Calculated properties

Compound	Symmetry	System	Functional	Remark	Result
Sr2TaSnO6	P4/mmm	-	PBE	-	mass density 6.636 g/cm3; mean nearest-neighbour (NN) spacing 2.201 Å; length of lattice vector a 4.134 Å; unit cell dimension c 8.358 Å; Sr-site bond length averaged over the 12 nearest neighbours 2.936 Å
ZrGeSi2O8	P3m1	on the lattice of TiGeSi2O8	r²SCAN	doubtful	directionally averaged hole effective mass (harmonic mean) 2.099 m₀
L12 Pd3Fe	Pm-3m	-	EAM (force field)	without LO-TO splitting	highest Γ-point phonon frequency 227 1/cm
Li2TlSe2	I4/mmm	-	PBEsol	-	formation energy from the elements -0.71 eV per atom
Hf2TiSe6	P-3m1	-	rev-vdW-DF2	-	average volume per atom 23.7 Å^3/atom
TiTaSi2	P-6m2	+1.12% shear strain between [11-20] and [0001]	rev-vdW-DF2	-	density of electronic states g(E) within roughly 0.2 eV on either side of the Fermi level 0.446 states/eV per atom; average band velocity magnitude at EF 6.236 10⁵ m/s; strain energy Es 0.702 meV atom⁻¹; shearing stress 1.293 GPa
ordered Al0.5Ga0.5F3	R-3	+0.75% biaxial strain in the (0001) plane	HSE06@PBE	-	computed electronic band gap 8.03 eV
KLaCrO3	C2	+2.4% biaxial strain in the (001) plane	CHGNet 0.3.0 (machine-learned potential)	-	average volume per atom 16.1 Å^3/atom
ordered Sn0.2Si0.8C	P3m1	-	r²SCAN	-	formation energy from the elements -0.02 eV per atom
Rb2S3	Cmc2_1	+1% biaxial strain in the (100) plane	LDA	doubtful: the differences between the cells may be largely numerical noise or rounding	electron effective mass m* 0.63 m₀
ordered Hg0.5Zn0.5S0.5Se0.5	P3m1	-3.6% biaxial strain in the (10-10) plane	PBEsol	-	average volume per atom 23.1 Å^3/atom
Zr2Nb3C2N3	R3m	+2% biaxial strain in the (11-20) plane	PET-OMat-S (machine-learned potential)	-	strain energy Es 13.13 meV atom⁻¹; average in-plane normal stress (+ tensile, − compressive) 8.825 GPa
RbCuScN2	P-4m2	-	PBE	-	length of lattice vector a 3.867 Å; unit cell dimension c 6.414 Å; mass density 3.843 g/cm3; mean nearest-neighbour (NN) spacing 2.296 Å; shortest N–neighbor distance in the first coordination shell 2.105 Å; distance from nitrogen to the furthest atom in its first coordination sphere 2.105 Å
C54-TiSi2	-	+2.25% biaxial strain in the (001) plane	PET-OMAD-S (machine-learned potential)	-	strain energy Es 11.87 meV atom⁻¹; average in-plane normal stress (+ tensile, − compressive) 5.877 GPa
BaSrZrGeO6	F-43m	-	PBE0@PBE	-	computed electronic band gap 6.75 eV
ordered Sn0.5Ge0.5O2	P-42_1m	-	r²SCAN	-	energy relative to the ordered Cmmm structure -10.05 meV atom⁻¹
beta-Mg2P2O7	C2/m	+1.6% biaxial strain in the (001) plane, other dimensions held	MACE-MPA-0 (machine-learned potential)	-	strain energy Es 4.356 meV atom⁻¹; average in-plane normal stress (+ tensile, − compressive) 3.825 GPa
MgY2O4	I4/mmm	-	r²SCAN	-	length of lattice vector a 3.762 Å; unit cell dimension c 11.77 Å; mass density 5.305 g/cm3; mean nearest-neighbour (NN) spacing 2.030 Å; shortest O–neighbor distance in the first coordination shell 1.881 Å; distance from oxygen to the furthest atom in its first coordination sphere 2.154 Å
purple plague (AuAl2)	Fm-3m	-	PET-OMAD-S (machine-learned potential)	-	bulk elastic modulus 102 GPa
ordered MgGe0.5Si0.5N2	P2_1	-	LDA	-	electron effective mass m* 0.33 m₀
HfSnS2Se2	-	sheet, +1.5% biaxial strain in its plane	r²SCAN	-	computed electronic band gap 0.00 eV
Na4MnN2S	P4/mmm	at 4.5 GPa	PBEsol	-	computed electronic band gap 0.00 eV
Ag3Cd	Pnnm	+0.5% biaxial strain in the (100) plane	PBEsol	-	density of electronic states g(E) within roughly 0.2 eV on either side of the Fermi level 0.272 states/eV per atom; strain energy Es 0.344 meV atom⁻¹; average in-plane normal stress (+ tensile, − compressive) 0.773 GPa
PtMn	P4/mmm	-	LDA	doubtful: the run may have ended in a false, metastable or unconverged electronic or spin state	formation energy from the elements -0.22 eV per atom